crystal  symmetry  system  functional  result  experiment
LaAu2Si2  I4/mmm, no. 139  biaxial ε_∥ = -1%, (001) plane  DFT-PBEsol  computed E_g 0.00 eV  -
NbW2Mo3C6  P3m1  -  DFT-PBEsol  computed E_g 0.00 eV  -
CaMn2Sb2  P-3m1, no. 164  external pressure of 2 GPa  SevenNet-l3i5 (machine-learned potential)  volume per atom 21.6 Å³/atom  -
K2HgO2  I4/mmm, no. 139  +0.5% [110] uniaxial strain  DFT-PBE  computed E_g 2.21 eV  -
ordered Ga0.8Al0.2N  R3m, no. 160  -  SevenNet-0+D3(BJ) (machine-learned potential)  formation energy per atom -0.80 eV per atom  -
chalcopyrite magnesium silicon nitride  -  +2% [110] uniaxial strain  DFT-PBEsol  mean transverse strain ε_trans -0.790 %  -
rutile-type magnesium hydride  -  external pressure of 8 GPa  PW91  hole effective mass (harmonic mean over directions) 0.967 m_0  -
NbW3C2N2  Pmm2, no. 25  biaxial ε_∥ = -1%, (001) plane  DFT-r2SCAN  longest C–neighbour distance in the first coordination sphere 2.228 Å; ε_zz (z normal to the (001) plane) 0.555 %  -
ordered PdNiGe0.5Si1.5  Pm, no. 6  biaxial ε_∥ = -3.6%, (010) plane  DFT-PBE  near-Fermi-level density of states (DOS, window half-width ≈ 0.2 eV) 0.267 states/eV per atom; half-trace of the in-plane stress tensor (compression negative) -4.659 GPa  -
4H-ZnS  P63mc  -1.5% biaxial strain in the (0001) plane  DFT-PBEsol  lowest optical phonon frequency at Γ (imaginary shown as negative) 47.68 cm^-1  -
WRuIr2O8  Cmmm, no. 65  biaxial ε_∥ = -2%, (100) plane  DFT-PBE  computed E_g 0.00 eV  -
SiGe  P63/mmc  -  DFT-PBEsol  crystallographic density D_x 4.759 g/cc; average nearest-neighbor distance 2.600 Å; lattice parameter along the a axis 3.712 Å; c-axis lattice parameter 5.891 Å; shortest interatomic distance involving Si 2.600 Å  -
Bi4S3Te3  R3m  -  PET-MAD-S 1.6+D3(BJ) (machine-learned potential)  volume per atom 30.0 Å³/atom  -
Sc3InN4  Pm-3m  at 20 GPa  DFT (LDA)  lattice parameter along the a axis 4.365 Å; crystallographic density D_x 6.105 g/cc; average nearest-neighbor distance 2.182 Å; shortest N–X distance (X in the first shell) 2.182 Å; longest N–neighbour distance in the first coordination sphere 2.182 Å; volumetric strain -7.463 %  -
B1 ferrous oxide  -  biaxial ε_∥ = +0.5%, (001) plane  LAK  computed E_g 0.00 eV  -
wurtzite cuprous chloride  P63mc, no. 186  -  DFT-PBEsol  lattice parameter along the a axis 3.715 Å; c-axis lattice parameter 6.187 Å; crystallographic density D_x 4.447 g/cc; average nearest-neighbor distance 2.272 Å; shortest interatomic distance involving Cu 2.272 Å  a = 3.91, c = 6.42 Å (wurtzite, 298 K); CuCl (cubic, F-43m): density 4.14 g/cm³ (298 K)
ZrSn2S6  -  2D form, lattice fixed to that of TiSn2S6  DFT-PBE  CBM depth below vacuum 5.60 eV  -
ScGaTa2O8  Imm2  at 5 GPa  DFT-PBE  longest Ta–neighbour distance in the first coordination sphere 2.070 Å; volumetric strain -2.391 %  -
Zn2SeTe  Pm  -1.5% biaxial strain in the (001) plane  DFT-r2SCAN  hole effective mass (harmonic mean over directions) 0.259 m_0; strain energy E_s 4.683 meV/atom; half-trace of the in-plane stress tensor (compression negative) -1.904 GPa  -
FePtCo  Imm2, no. 44  -  DFT-PBE  crystallographic density D_x 13.12 g/cc; average nearest-neighbor distance 2.591 Å; lattice parameter along the a axis 2.679 Å; b 3.609 Å; c-axis lattice parameter 8.110 Å; average of the 12 shortest interatomic distances from the Co site 2.641 Å  -
tantalum(IV) sulfide (TaS2)  -  2D form, ε_biax = -1% in plane  DFT-PBE  average nearest-neighbor distance 2.474 Å; height difference Δz between the highest and lowest atoms 3.148 Å; shortest Ta–X distance (X in the first shell) 2.474 Å; longest Ta–neighbour distance in the first coordination sphere 2.474 Å  -
Sc3Si2N3O4  I-4m2, no. 119  external pressure of 10 GPa  PBE0  computed E_g 3.40 eV  -
PbHgS2  P-4m2, no. 115  -  DFT-HSE06  computed E_g 1.20 eV  -
SnGe2SiO8  Cmm2  -1% biaxial strain in the (001) plane  rigid-ion Morse (force field)  volume per atom 9.6 Å³/atom  -